Task: estimate the r2SCAN ΔSCF on r2SCAN+rVV10 geometries result for a surface Ru atom (bonded to 9 Ru, and to Cl of the adsorbate; level with the adsorbate-free surface's top heavy atom; one of 9 alike) beside the adsorbed product of the step MoCl5 → MoCl4* + Cl* on uncovered (0001) face of ruthenium (coverage 0.99 per nm²) (remark: its lab check passed, but had no case like this; the product may have lower forms).
Answer: Ru 3d5/2 core-level binding energy relative to EF (calibrated against one experimental peak) 279.72 eV, ruthenium 3d5/2 core-electron binding energy shift (ΔCEBE) from the same level in the substrate -0.27 eV, Ru 3d5/2 initial-state shift vs. the substrate line -0.23 eV and final-state relaxation term in BE(Ru 3d5/2) − BE(substrate Ru 3d5/2) -0.04 eV